Computed values

MACE-MPA-0 (machine-learned potential) run on Ni3Co3Ga2 [Pmmm] finished: G_VRH = 67.92 GPa, E_Hill = 178.8 GPa, Voigt-Reuss-Hill Poisson ratio ν_VRH = 0.316, aggregate compressional wave velocity VP = 5.355 km/s, S-wave velocity of the polycrystalline material = 2.776 km/s, elastic-constant Debye temperature TD = 408.7 K